Computed values

1. interstitial molecular O2 in amorphous InGaZnO4, void-adjacent site where it sits as triplet O2 in charge state 0, neither O bonded to a metal: r²SCAN (remark: a learned potential made the glass; not checked against measurements, and a related check on crystals missed; one site in one model; includes a lasting rearrangement of the glass) effective electron correlation energy (U) 0.02 eV